First-principles data

ZnAu2Y3 (space group P4/mmm) by DFT (r2SCAN) → bulk elastic modulus 83 GPa